Simulation summary

r²SCAN on HSE06 geometries gives Ga on Si's site next to Ge on Si's site in α-quartz SiO2 (space group P3221) (charge +1, spin 1, about C1 symmetry, nucleus: O with 1 Ge at 1.83 Å and 1 Ga at 1.95 Å, with the most spin) (remark: in a test radical the isotropic part was over 25% off the all-electron value) a ¹⁷O hyperfine coupling (A_xx + A_yy + A_zz)/3 of -42.9 MHz and an anisotropic part b of the ¹⁷O hyperfine interaction (A∥ = a_iso + 2b) of -56.8 MHz.

DD-PBE0 on HSE06 geometries gives the phosphorus–phosphorus complex (PSi–PSi) in zircon-type HfSiO4 (charge -1, spin 1/2, about C1 symmetry, nucleus: O with 1 P at 1.58 Å and 2 Hf at 2.17 to 2.35 Å, 3.15 Å from the atom with the most spin) (remark: this charge is never the stable one) a ¹⁷O hyperfine coupling (A_xx + A_yy + A_zz)/3 of -17.4 MHz, an anisotropic part b of the ¹⁷O hyperfine interaction (A∥ = a_iso + 2b) of -3.07 MHz, an eQV_zz/h at the ¹⁷O nucleus of -5.61 MHz and a N↑ − N↓ in the atom's Voronoi cell of 0.019 electrons.

r²SCAN on HSE06 geometries predicts that Cl on O's site next to Si on Al's site in α-Al2O3 (space group R-3c) (charge -1, spin 1/2, about C1 symmetry, nucleus: O with 1 Si at 1.87 Å and 3 Al at 1.88 to 1.95 Å, 1.87 Å from the atom with the most spin) (remark: in a test radical the isotropic part was over 25% off the all-electron value) has a ¹⁷O hyperfine coupling (A_xx + A_yy + A_zz)/3 of -30.2 MHz and an anisotropic part b of the ¹⁷O hyperfine interaction (A∥ = a_iso + 2b) of -6.50 MHz.

HSE06 predicts that the carbon–magnesium complex (CO–MgZr) in baddeleyite (ZrO2) (charge +1, spin 1/2, on the O site with 3 Zr at a mean 2.09 Å, about C1 symmetry, nucleus: O with 1 C at 1.36 Å and 2 Zr at 2.11 to 2.43 Å, 1.36 Å from the atom with the most spin) (remark: this charge is never the stable one) has a ¹⁷O hyperfine coupling (A_xx + A_yy + A_zz)/3 of -23.1 MHz, an anisotropic part b of the ¹⁷O hyperfine interaction (A∥ = a_iso + 2b) of -18.2 MHz, an eQV_zz/h at the ¹⁷O nucleus of -7.53 MHz, an asymmetry parameter η of 0.69, a N↑ − N↓ in the atom's Voronoi cell of 0.104 electrons and a N_s↑ − N_s↓ in the atom's PAW sphere of 0.003 electrons.